Simulation summary

At the DFT-PBEsol level, Nb4ZnAg2Al6Si3 in Pmm2, no. 25 (remark: doubtful: the cell and its end members may not have kept one structure) shows a mixing enthalpy with respect to Pmm2 Nb4Zn3Al6Si3 and Pmm2 Nb4Ag3Al6Si3 of -25.13 meV atom⁻¹.